DFT results

r²SCAN+rVV10 predicts that the reaction NH2* → NH* + H* (decomposition of an adsorbed fragment; the group's H moves to a surface N atom that is three or more bonds from its site, and its N atom bonds to a surface In atom that is two bonds from its site) at two bonded surface atoms (In-NH2 and N-H) on otherwise bare InN(11$\bar{2}$0) (slab model with a 1.40 nm² lateral cell) has a length of the new H-N bond in the product of 1.03 Å and a length of the new N-In bond in the product of 2.22 Å.